DFT results

| Formula | Case | Functional | Remark | ⁷⁵As isotropic hyperfine coupling constant a_iso [MHz] | ⁷⁵As anisotropic HFCC (A∥ − A_iso)/2 [MHz] |
|---|---|---|---|---|---|
| AsGa | Au-on-Ga substitution (Au_Ga), charge 0, spin 1, about C3v symmetry, nucleus: As with 4 Ga at 2.45 Å, 6.26 Å from the atom with the most spin, mean of 3 alike | DD-PBE0 on HSE06 geometries | the ground state is unsure; sensitive to the k-mesh; the isotropic part lacks core polarization | 4.79 | 4.28 |